DFT results

HSE06 on r2SCAN geometries gives a Ga atom (bonded to 4 O; 3.86 Å from the defect) at an O vacancy (charge +2; the missing O was bonded to 1 Ga and 2 Zn; nearest metals Zn at 1.9 Å, Ga at 2.1 Å, Zn at 2.6 Å, Zn at 2.8 Å and Zn at 3.3 Å) in amorphous InGaZnO4 (remark: such values missed their lab check; a learned potential made the glass) a quadrupole coupling C_Q of ⁷¹Ga of -25.8 MHz. PBEsol on HSE06 geometries gives iron incorporated on the silicon sublattice in alpha-quartz SiO2 (P3221, No. 154) (charge -1, spin 5/2, about C2 symmetry, nucleus: O with 1 Si at 1.58 Å and 1 Fe at 1.83 Å, 1.83 Å from the atom with the most spin, mean of 2 alike) an isotropic ¹⁷O hyperfine coupling a of -13.6 MHz, an axial ¹⁷O hyperfine coupling b (A∥ = a + 2b) of -1.66 MHz, a quadrupole coupling eQVzz/h of ¹⁷O of -2.91 MHz and a net spin on the atom (in its Voronoi cell) of 0.212 electrons. transition-state theory on r2SCAN+rVV10 gives the reaction Ru(EtCp)2 → C14H17Ru* + H* (by C-H scission; Ru(EtCp)2 = bis(ethylcyclopentadienyl)ruthenium) at a full inhibitor layer of trimethoxy(propyl)silane (bound by Si(nPr)(OMe)3 → SiC6H15O3* + ½ H2; 1.9 per nm²) on clean (0001) facet of Ru (1.57 nm² supercell, gas pressure 10 Pa) (remark: not checked against measurements; an unconfirmed saddle; assumes that the H is carried off; with estimated vibrations) a log10 of the net rate per site in s⁻¹, ignoring competing reactions (150 °C) of -10.5, a log10 of the net rate per site in s⁻¹, ignoring competing reactions (250 °C) of -8.8 and a log10 of the net rate per site in s⁻¹, ignoring competing reactions (350 °C) of -7.6. rev-vdW-DF2 predicts that an ordered monolayer of the alcohol C8H18O (R-OH → RO* + H*, R = octyl, H* on a surface anion) on clean (001) surface of monoclinic HfO2 (remark: this kind of calculation missed its lab check) has a packing density with the lowest energy per molecule (out of 2.53 and 3.79) of 2.53 molecules/nm².